Simulation summary

Sc₄CoCu₃ in P4/mmm by r2SCAN meta-GGA => bulk modulus 96 GPa
LaAgSeTe in R3̄m by MACE-MPA-0+D3(BJ) (machine-learned potential) => energy of formation -1.19 eV per atom
Ba₅SnS₆ in C2/m by HSE06 hybrid DFT => lattice constant a 7.738 Å, lattice constant b 13.41 Å, lattice constant c 7.733 Å, density 4.381 g/cm³, mean distance to the nearest neighbour 3.104 Å, β of the conventional cell 109.5 °
Sn3ZnSe4 in R-3m by r2SCAN meta-GGA => volume 25.1 Å³ per atom
Cs2NaMnH6 in P-3m1 by MACE-MPA-0 (machine-learned potential) => lowest optical phonon at the zone centre (negative if imaginary) 45.45 cm⁻¹
Cs2SnGeI6 in R3m, -1% uniaxial strain along [11-20] by DFT (PBEsol) => mean transverse strain 0.338 %
Mn₃Ir₁₃ in Amm2 by DFT (PBEsol) (remark: not the ground state) => net moment 0.37 μB per atom
WRh₂Co in Cmcm by HSE06 hybrid DFT => computed band gap 0.00 eV
Li2CaMgI6 in R3 by PBEsol+D3(BJ) => volume 30.3 Å³ per atom
Cs₃Na₃Sb₂ in P3m1 by DFT (PBEsol) (remark: doubtful: the gap is so narrow that the bands may be inverted) => mean electron mass 0.13 electron masses
LaCuSb₂O₇Cl in P4/mmm, under an applied pressure of 12 GPa by SevenNet-l3i5 (machine-learned potential) => volume 14.0 Å³ per atom
NiCo₅Ge₃ in P6₃/mcm by EV93 => density of states within about 0.4 eV of the Fermi level 1.040 states/eV per atom, spin polarisation near the Fermi level -22.82 %, largest spin moment on one atom 0.817 μB
MgCd₂HgSe₄ in P3m1 by TASK => computed band gap 1.48 eV
La4Li4SiGe3 in C2, on the lattice of La4Zn4SiGe3 by PET-MAD-S 1.6 (machine-learned potential) => shear modulus (Hill average) 22.62 GPa, Young's modulus (Hill average) 58.98 GPa, Poisson's ratio (Hill average) 0.304, longitudinal speed of sound in a polycrystal 4.013 km/s, transverse speed of sound in a polycrystal 2.130 km/s, elastic Debye temperature 249.1 K
Ba₂Au₃Ge in Imm2 by DFT (PBEsol) => volume 27.1 Å³ per atom
C10H6Ga2F4N4 in C2/m by PBEsol+D3(BJ) => computed band gap 3.82 eV
MgVCl₆ in R3̄ by GAM (remark: doubtful: it includes the strain energy of another functional's geometry) => energy of formation -1.15 eV per atom
Fe₅Pt₃ in I4/mmm, cell parameters taken from Fe₅Co₃ by DFT (PBEsol) => net moment 1.64 μB per atom
FeCo₂Se₄ in C2/m by r2SCAN meta-GGA => lattice constant a 12.51 Å, lattice constant b 3.553 Å, lattice constant c 6.173 Å, density 6.743 g/cm³, mean distance to the nearest neighbour 2.392 Å, β of the conventional cell 118.5 °
Y₂MnZrS₆ in R3, 120° magnetic spiral by DFT-LDA => net moment 0.00 μB per atom
C₁₈H₁₀Cl₂O₂S₂ in P2₁/c by DFT-LDA (remark: doubtful: it includes the strain energy of another functional's geometry) => energy of formation -0.13 eV per atom
Y₄In₃GaO₁₂ in P1̄ by MACE-MPA-0 (machine-learned potential) => energy of formation -2.70 eV per atom
SrO in P6₃/mmc, (112̄0) biaxial strain, ε = -1% by r2SCAN meta-GGA => hole mass (harmonic mean over directions) 0.841 m_e, median energy of the optical transitions 9.095 eV, energy relative to the unstrained cell 2.303 meV/atom, mean in-plane stress, positive in tension -1.998 GPa
monoclinic InTaO₄, (010) biaxial strain, ε = +2% by r2SCAN meta-GGA (remark: doubtful) => hole mass (harmonic mean over directions) 4.271 m_e